First-principles data

Si(111) covered by 1 ML H (one per top Si atom), etch step Cl2(g) → Cl (on a further Si) + Cl (on a further Si), with the surface's Si-Si and Si-Si parted, and Si-H formed (the first reaction of Cl2 near the Ge-Si back bond of (*Si)GeCl3), cell area 1.15 nm²; transition-state theory on r2SCAN+rVV10 (remark: this method missed its lab check on barriers; another bond may react more easily); log10 of the rate of crossing the barrier in s⁻¹ (from the gas at 1 Torr, per free site, 25 °C): -4.9; log10 of the rate of crossing the barrier in s⁻¹ (from the gas at 1 Torr, per free site, 250 °C): -1.8; log10 of the rate of crossing the barrier in s⁻¹ (from the gas at 1 Torr, per free site, 600 °C): 0.0; log10 of the rate constant of crossing the barrier in s⁻¹ (from the adsorbed state, 25 °C): 1.0; log10 of the rate constant of crossing the barrier in s⁻¹ (from the adsorbed state, 250 °C): 5.6; log10 of the rate constant of crossing the barrier in s⁻¹ (from the adsorbed state, 600 °C): 8.1
α-cristobalite SiO2(101) with 4.9 single silanols per nm², reaction O-W(NtBu)2(NMe2)* + NH3 → O-W(NtBu)(NH2)(NHtBu)(NMe2)* (addition across a double bond; following O-H* + W(NtBu)2(NMe2)2 → O-W(NtBu)2(NMe2)* + HNMe2; the grafted W is bonded to one O of the surface), 1.63 nm² cell; transition-state theory on r2SCAN+rVV10 (remark: not checked against measurements); log10 of the rate of crossing the barrier in s⁻¹ (from the gas at 1 Torr, per free site, 100 °C): -8.7; log10 of the rate of crossing the barrier in s⁻¹ (from the gas at 1 Torr, per free site, 200 °C): -6.5; log10 of the rate of crossing the barrier in s⁻¹ (from the gas at 1 Torr, per free site, 300 °C): -5.0; log10 of the rate of crossing the barrier in s⁻¹ (from the gas at 1 Torr, per free site, 400 °C): -3.9
Ge(111) with a monolayer of Br (one on each outermost Ge atom), etch step Br2(g) → Br (on a further Br) + Br (on the site's neighbour Br and a further Br), with none of the surface's bonds parted (the first reaction of Br2 near the Ge-Ge back bond of (*Ge)3GeBr), in-plane cell area of 1.25 nm²; transition-state theory on HSE06-D3(BJ)//r2SCAN+rVV10 (remark: r2SCAN+rVV10 missed its lab check on barriers; a lower path may exist; another bond may react more easily); log10 of the rate of crossing the barrier in s⁻¹ (from the gas at 1 Torr, per free site, 25 °C): -34.6; log10 of the rate of crossing the barrier in s⁻¹ (from the gas at 1 Torr, per free site, 250 °C): -18.9; log10 of the rate of crossing the barrier in s⁻¹ (from the gas at 1 Torr, per free site, 600 °C): -10.4; log10 of the rate constant of crossing the barrier in s⁻¹ (from the adsorbed state, 25 °C): -28.1; log10 of the rate constant of crossing the barrier in s⁻¹ (from the adsorbed state, 250 °C): -10.9; log10 of the rate constant of crossing the barrier in s⁻¹ (from the adsorbed state, 600 °C): -1.8
(0001)-oriented β-Si3N4 capped with F and NH at respective areal densities of 6.0 and 6.0 per nm², etch step (*N)SiF3 + CH3F(g) → *N(CH3) + SiF4(g) (CH3F breaking the last Si-N back bond; once the site has reacted with 2 HF), in-plane cell area of 1.50 nm²; transition-state theory on HSE06-D3(BJ)//r2SCAN+rVV10 with a CCSD(T) cluster correction (remark: r2SCAN+rVV10 missed its lab check on barriers); log10 of the rate of crossing the barrier in s⁻¹ (from the gas at 1 Torr, per free site, 25 °C): -51.4; log10 of the rate of crossing the barrier in s⁻¹ (from the gas at 1 Torr, per free site, 250 °C): -28.8; log10 of the rate of crossing the barrier in s⁻¹ (from the gas at 1 Torr, per free site, 600 °C): -16.5; log10 of the rate constant of crossing the barrier in s⁻¹ (from the adsorbed state, 25 °C): -46.6; log10 of the rate constant of crossing the barrier in s⁻¹ (from the adsorbed state, 250 °C): -21.9; log10 of the rate constant of crossing the barrier in s⁻¹ (from the adsorbed state, 600 °C): -8.7
hydroxylated rutile SnO2(110) at terminal and bridging OH coverages of 4.7 and 4.7 per nm², reaction O-H* + SnBr4 → O-SnBr3* + HBr (first ligand exchange), surface supercell of 1.29 nm²; transition-state theory on rev-vdW-DF2//r2SCAN+rVV10 (remark: r2SCAN+rVV10 missed its lab check on barriers; a lower path may exist; sensitive to the slab's thickness); log10 of the rate of crossing the barrier in s⁻¹ (from the gas at 1 Torr, per free site, 100 °C): -9.2; log10 of the rate of crossing the barrier in s⁻¹ (from the gas at 1 Torr, per free site, 200 °C): -7.3; log10 of the rate of crossing the barrier in s⁻¹ (from the gas at 1 Torr, per free site, 300 °C): -5.9; log10 of the rate of crossing the barrier in s⁻¹ (from the gas at 1 Torr, per free site, 400 °C): -5.0; log10 of the rate constant of crossing the barrier in s⁻¹ (from the adsorbed state, 100 °C): -1.1; log10 of the rate constant of crossing the barrier in s⁻¹ (from the adsorbed state, 200 °C): 1.9
(110)-oriented InP with a clean surface, etch step *In + *PH2 + HBr(g) → *In-Br + PH3(g) (HBr turning PH2 into PH3; once the site has reacted with 2 HBr), cell area 1.47 nm²; transition-state theory on r2SCAN+rVV10 (remark: not checked against measurements; a lower path may exist; the reference surface relaxed to a lower form); log10 of the rate of crossing the barrier in s⁻¹ (from the gas at 1 Torr, per free site, 250 °C): 4.6; log10 of the rate of crossing the barrier in s⁻¹ (from the gas at 1 Torr, per free site, 600 °C): 4.1; log10 of the rate constant of crossing the barrier in s⁻¹ (from the adsorbed state, 25 °C): 10.2; log10 of the rate constant of crossing the barrier in s⁻¹ (from the adsorbed state, 250 °C): 11.2; log10 of the rate constant of crossing the barrier in s⁻¹ (from the adsorbed state, 600 °C): 11.8
H-covered AlN(000-1), reaction InCH3(g) + H* → InH(CH3)* (insertion in a surface bond) at a surface N atom, H on three top atoms in four, 1.00 nm² cell; transition-state theory on RPBE//r2SCAN+rVV10 (remark: not checked against measurements); log10 of the rate of crossing the barrier in s⁻¹ (from the gas at 1 Torr, per free site, 1100 °C): -1.4; log10 of the rate of crossing the barrier in s⁻¹ (from the gas at 1 Torr, per free site, 1350 °C): -0.7; log10 of the rate of crossing the barrier in s⁻¹ (from the gas at 1 Torr, per free site, 1600 °C): -0.1